Computed values

r²SCAN+rVV10 with HSE06 band edges run on 3R-WS2 (R3m), Ta on W's site, in the growth that favours it most finished: formation energy (charge 0, Fermi level at VBM) = 0.02 eV, formation energy (charge -1, Fermi level at VBM) = 0.11 eV